First-principles data

With SevenNet-l3i5 (machine-learned potential), we obtain for InGa5AsSb5 (P3m1) (remark: without LO-TO splitting) a top optical phonon of 220 cm⁻¹.
With HSE, we obtain for Ca1 O2 (I4/mmm, No. 139) (under an applied pressure of 4 GPa) a volume of 11.6 Å³ per atom.
With MS-B86bl, we obtain for Mo2 S2 Se4 W1 (Cm, No. 8) (-1.2% equibiaxial strain in (001)) a computed band gap of 1.13 eV.
Calculations on Ag5 Se1 Te2 (C2/c, No. 15) (+2.4% biaxial strain parallel to (001), zero out-of-plane strain) with GGA-PBEsol (remark: doubtful: the average over energy may be far from the value at the Fermi level itself, and can even change the other way) yield a density of states within about 0.4 eV of the Fermi level of 0.368 states/eV per atom.
With TM, we obtain for Ir1 Se2 (P4$_{2}$/mnm, No. 136) a density of states within about 0.2 eV of the Fermi level of 1.145 states/eV per atom.
Calculations on Mo1 Ni2 Si2 (I4/mmm, No. 139) with GGA-PBEsol yield a bulk modulus of 220 GPa.
With GGA-PBEsol, we obtain for Co1 Pt5 Zn4 (P4/mmm, No. 123) (-0.5% equibiaxial strain in (001)) a computed band gap of 0.00 eV.
Calculations on CsIF6 (R-3m) with HSEsol yield an onset of strong absorption (10 per μm) of 5.156 eV, a reflectance at 589 nm of 5.778 %, a refractive index at 589 nm of 1.633, an extinction coefficient at 589 nm of 0.000, a refractive index at 193 nm of 1.085 and an extinction coefficient at 193 nm of 0.000.